Task: estimate the PBEsol result for (Mg, Ti) co-doped layered hexagonal AlN with 8.33% Mg and 8.33% Ti on the cation sites, layers held flat (εxx = εyy = +3% referred to the wurtzite phase's (0001) plane, one SQS realization, Al40Mg4Ti4N48) (remark: not checked against measurements).
Answer: energy relative to the wz film 94.8 meV per formula unit

Q: What does r2SCAN+rVV10 give for (Mg, Hf) co-doped layered hexagonal GaN with 8.33% Mg and 8.33% Hf on the cation sites, layers held flat (εxx = εyy = +2% referred to the wurtzite phase's (0001) plane, one SQS realization, Ga40Mg4Hf4N48) (remark: not checked against measurements)?
A: The energy relative to the wz film is 342.4 meV per formula unit.

Q: What does HSE06 on r2SCAN+rVV10 geometries give for (Ca, Ti) co-doped layered hexagonal AlN with 16.7% Ca and 16.7% Ti on the cation sites, layers held flat (εxx = εyy = +1% referred to the wurtzite phase's (0001) plane, one SQS realization, Al32Ca8Ti8N48) (remark: not checked against measurements)?
A: The energy relative to the wz film is 274.2 meV per formula unit.

Task: estimate the HSE06 on r2SCAN+rVV10 geometries result for (Ca, Si) co-doped layered hexagonal GaN with 8.33% Ca and 8.33% Si on the cation sites, layers held flat (εxx = εyy = -2% referred to the wurtzite phase's (0001) plane, one SQS realization, Ga40Ca4Si4N48) (remark: not checked against measurements).
Answer: energy relative to the wz film 629.7 meV per formula unit

Task: estimate the r2SCAN result for h-BN-like ZnO with 25% Ca substitution on the cation sublattice, layers constrained to be planar (εxx = εyy = +1% referred to the wurtzite phase's (0001) plane, one SQS realization, Zn36Ca12O48) (remark: not checked against measurements).
Answer: energy relative to the wz film 129.6 meV per formula unit

Task: estimate the HSE06 on r2SCAN+rVV10 geometries result for h-BN-like Al0.67Sc0.33N with 16.7% Y substitution on the cation sublattice, layers constrained to be planar (εxx = εyy = +1% referred to the wurtzite phase's (0001) plane, one SQS realization, Al24Sc16Y8N48) (remark: not checked against measurements).
Answer: energy relative to the wz film 129.1 meV per formula unit

Q: What does r2SCAN give for (Ca, Zr) co-doped layered hexagonal GaN with 16.7% Ca and 16.7% Zr on the cation sites, layers held flat (εxx = εyy = 0% referred to the wurtzite phase's (0001) plane, one SQS realization, Ga32Ca8Zr8N48) (remark: not checked against measurements)?
A: The energy relative to the wz film is 324.9 meV per formula unit.

Task: estimate the PBEsol result for layered hexagonal AlN with Zr donors on 6.25% of the cation sublattice and compensating metal-site vacancies on 2.08% of it, flat layers imposed (εxx = εyy = +3% referred to the wurtzite phase's (0001) plane, one SQS realization, Al44Zr3N48) (remark: not checked against measurements).
Answer: energy relative to the wz film 111.5 meV per formula unit